Simulation summary

- Hf2ZrN (Immm): r2SCAN meta-GGA volume 18 Å³ per atom
- Ho2Ir2Zn (Immm): r2SCAN meta-GGA volume 20 Å³ per atom